Calculated properties

Ti$_3$PtSi$_4$ (Pm)
functional: GGA-PBEsol
mean distance between the platinum site and the 7 closest atoms: 2.579 Å

FePt$_3$B$_4$ (Cm)
functional: GGA-PBEsol
mean distance between the platinum site and the 7 closest atoms: 2.381 Å

Fe2NiPtB4 (No. 6)
functional: GGA-PBEsol
mean distance between the platinum site and the 7 closest atoms: 2.241 Å